First-principles data

## TlCuTiN2 [#115]
PET-MAD-S 1.6 (machine-learned potential) results
elastic constant C44: 11.81 GPa

## LuGdO3 [#156]
MACE-MPA-0 (machine-learned potential) results
elastic constant C44: 74.95 GPa
Poisson's ratio (Hill average): 0.388
longitudinal speed of sound in a polycrystal: 4.643 km/s
transverse speed of sound in a polycrystal: 1.983 km/s
elastic Debye temperature: 280.0 K

## In3Al3P5As [#156]
GFN1-xTB (tight binding) results
elastic constant C44: 20.67 GPa

## Al2NP [#160]
PET-OMAD-S (machine-learned potential) results
elastic constant C44: 52.72 GPa

## Sr [Im-3m]
PBE results
elastic constant C44: 14.66 GPa
Poisson's ratio (Hill average): 0.279
expt.: Sr (α (A1), Fm-3m): Poisson's ratio 0.28 (298 K)

## CuTlSn2P4 [#82]
PET-MAD-S 1.6 (machine-learned potential) results
elastic constant C44: 46.41 GPa

## GdYBi2 [R-3m]
PET-OMat-S (machine-learned potential) results
elastic constant C44: 37.91 GPa
Poisson's ratio (Hill average): 0.284
longitudinal speed of sound in a polycrystal: 3.155 km/s
transverse speed of sound in a polycrystal: 1.732 km/s
elastic Debye temperature: 180.4 K

## In2Ga3AlP6 [#156]
GFN1-xTB (tight binding) results
elastic constant C44: 30.39 GPa
Poisson's ratio (Hill average): 0.294
Vickers hardness (empirical estimate): 5.103 GPa
longitudinal speed of sound in a polycrystal: 5.477 km/s
transverse speed of sound in a polycrystal: 2.958 km/s
elastic Debye temperature: 343.9 K